monoclinic violet tungsten oxide
functional: revPBE+D3
spin moment per W atom: 0.00 Bohr magnetons

orthorhombic tungsten ditelluride
functional: PBE+D3
spin moment per W atom: 0.00 Bohr magnetons